Simulation summary

amorphous SiO₂ with 4.1 OH groups/nm², C atom (in C3H7ClSi; bonded to 3 H and C) of the adsorbed product of the step O-H* + O-Si(nPr)Cl2* → (O)2Si(nPr)Cl* + HCl (earlier: Si(nPr)Cl3 binds at O-H and loses Cl as HCl), surface concentration Γ = 0.69 nm⁻²; r2SCAN ΔSCF on r2SCAN+rVV10 geometries (remark: its lab check passed, but had no case like this; one small patch, and a learned potential made the glass; the surface is metastable, as it has a lower form; the product may have lower forms); C 1s binding energy (referenced to the vacuum level of the adsorbate-free surface, calibrated to one measured line): 290.35 eV
Ru(0001), with a quarter layer of O in hcp hollows (2×2), C atom (in C4H12N2Si; bonded to 3 H and N; C-N 1.46 Å; one of 2 alike) of reacted SiH2(NMe2)2 (split into C4H12N2Si (on O and Ru) and 2 × H (on Ru)), coverage 0.99 per nm²; r2SCAN ΔSCF on r2SCAN+rVV10 geometries (remark: its lab check passed, but had no case like this; other products may be lower; the hole is probably overscreened in this small cell); C 1s core-level binding energy relative to EF (calibrated against one experimental peak): 285.37 eV
hydroxylated (-111) facet of m-HfO₂ bearing 2.3 terminal and 2.3 bridging OH groups plus 2.3 adsorbed H₂O per nm², C atom (in CHO2; bonded to H and 2 O) of reacted HCOOH (split into CHO2 (on Hf) and H (on O)), surface concentration Γ = 0.76 nm⁻²; r2SCAN ΔSCF on r2SCAN+rVV10 geometries (remark: its lab check passed, but had no case like this; other products may be lower; less sure, as electrons probably drifted into a level that the hole pulls down); C 1s binding energy (referenced to the vacuum level of the adsorbate-free surface, calibrated to one measured line): 293.52 eV
Si(100)-p(2×2) (clean, buckled dimers), C atom (bonded to 2 H, O and C; C-O 1.44 Å, C-C 1.51 Å; one of 3 alike) of intact adsorbed Si(OEt)4, surface concentration Γ = 0.85 nm⁻²; PBEsol ΔSCF on r2SCAN+rVV10 geometries (remark: its lab check passed, but had no case like this; at best metastable, as a reacted form is lower); C 1s binding energy (referenced to the vacuum level of the adsorbate-free surface, calibrated to one measured line): 292.04 eV
adsorbate-free Mo(110), C atom (bonded to 3 H and Si; one of 3 alike) of intact adsorbed SiMe3(NEt2), surface concentration Γ = 0.89 nm⁻²; PBEsol ΔSCF on r2SCAN+rVV10 geometries (remark: its lab check passed, but had no case like this); C 1s core-level binding energy relative to EF (calibrated against one experimental peak): 284.21 eV